formula & symmetry & case & theory & result \\
\hline
BaSi6N8O & Imm2 & -3.6% biaxial strain in the (001) plane, other dimensions held & CHGNet 0.3.0 (machine-learned potential) & strain energy E_s 39.40 meV/atom; ⟨σ_∥⟩ (tension positive) -15.46 GPa \\
Ca2 I1 N1 & P63/mmc, No. 194 & under biaxial strain of +3% in the (10-10) plane, other dimensions fixed & CHGNet 0.3.0 (machine-learned potential) & strain energy E_s 12.91 meV/atom; ⟨σ_∥⟩ (tension positive) 2.611 GPa \\
coesite (SiO2) & C2/c & +0.5% biaxial strain in the (010) plane & Vashishta (force field) & strain energy E_s 0.174 meV/atom; ⟨σ_∥⟩ (tension positive) 0.494 GPa \\
Cl5 Fr2 O1 W1 & I4mm, No. 107 & under biaxial strain of +3% in the (001) plane, other dimensions fixed & HSE & strain energy E_s 3.321 meV/atom; ⟨σ_∥⟩ (tension positive) 0.454 GPa \\
Ca3SeC3 & Cmmm & +1.5% uniaxial strain along [010] & r²SCAN & strain energy E_s 2.351 meV/atom; longitudinal stress in uniaxial tension (+) or compression (−) 2.364 GPa \\
Bi2 O6 Sr1 & P-31m, No. 162 & biaxial ε_∥ = +3%, (10-10) plane & SCAN+rVV10 & strain energy E_s 9.873 meV/atom; ⟨σ_∥⟩ (tension positive) 3.546 GPa \\
wurtzite silicon carbide & - & applied [11-20]–[1-100] shear of +2.25% & GGA-PBEsol & strain energy E_s 3.205 meV/atom; shearing stress 4.414 GPa \\
Ac1 Cs1 Se2 & P63/mmc, No. 194 & biaxial ε_∥ = +0.8%, (11-20) plane & r²SCAN & strain energy E_s 0.902 meV/atom; ⟨σ_∥⟩ (tension positive) 0.460 GPa \\